crystal	system	method	remark	result
free-standing (010) slab of monoclinic (P21/c) ZrO₂ with 6 cation layers	2 HCl(ads) per side per cell, cell area 27 Å²	r2SCAN+rVV10	not checked against measurements	mean bond length in cation layer 1 (counted from the surface, mean of both faces) 2.214 Å; mean bond length in cation layer 2 (counted from the surface, mean of both faces) 2.148 Å; mean bond length in cation layer 3 (counted from the surface, mean of both faces) 2.144 Å
Pca2_1 HfO₂ (111) slab in vacuum (2 cation layers)	P ∥ c, F⁻(ads) on the P+ face and substitutional F_O on the P− face, 1 of each per 45 Å² cell	r2SCAN+rVV10	not checked against measurements	mean bond length in cation layer 1 (counted from the polarization's positive face) 2.105 Å; mean bond length in cation layer 2 (counted from the polarization's positive face) 2.102 Å
Pca2_1 Hf₀.₅Zr₀.₅O₂ (011) slab in vacuum (8 cation layers)	[001] polar axis, Hf and Zr on alternating atomic planes, H₂O adsorbed on both surfaces at 1 per 37 Å² each	r2SCAN+rVV10	not checked against measurements; it may have no barrier to the lower form; only metastable	mean bond length in cation layer 1 (counted from the polarization's positive face) 2.091 Å; mean bond length in cation layer 2 (counted from the polarization's positive face) 2.148 Å; mean bond length in cation layer 3 (counted from the polarization's positive face) 2.117 Å; mean bond length in cation layer 4 (counted from the polarization's positive face) 2.127 Å; mean bond length in cation layer 5 (counted from the polarization's positive face) 2.118 Å; mean bond length in cation layer 6 (counted from the polarization's positive face) 2.127 Å